Q: What does DD-RSH-CAM give for Gd on Al's site in Ga7AlAs8 (F-43m) (an ordered alloy)?
A: The distance between Gd and its nearest neighbor As in the 0 charge state is 2.71 angstrom and the displacement of Gd from the lattice site in charge state 0 is 0.37 angstrom.